[HSE06+D3] VSe2H, sheet, two layers, parallel, Se over V: a-axis lattice constant = 3.207 Å, thickness between the outermost atoms = 10.03 Å, vertical separation of the two layer centers = 6.701 Å
[HSE06 hybrid DFT] rhombohedral KNbO₃ (space group R3m): a-axis lattice constant = 5.671 Å, lattice parameter c = 6.983 Å, density = 4.611 g/cm3, mean nearest-neighbor separation = 2.049 Å, mean nearest-neighbour (NN) distance of niobium for a coordination number of 6 = 2.016 Å; vs experiment: KNbO3 (Amm2): density = 4.59 g/cm³ (298 K)